| Compound | Space group | Case | Method | Remark | Formation enthalpy [eV/atom] | lab value |
|---|---|---|---|---|---|---|
| alpha-germanium telluride | - | - | BLYP | doubtful: it includes the strain energy of another functional's geometry | 0.0 | formation enthalpy = -7.8 kcal/mol (298 K) |
| Na4Mg2SeS3 | Fmm2 | - | PBEsol+D3(BJ) | - | -1.2 | - |
| normal spinel magnesium orthostannate | - | - | PBE | - | -2.3 | - |
| SnBiSbTe4 | R3m | 2D slab, 1-layer | r2SCAN | doubtful: it includes the strain energy of another functional's geometry | -0.2 | - |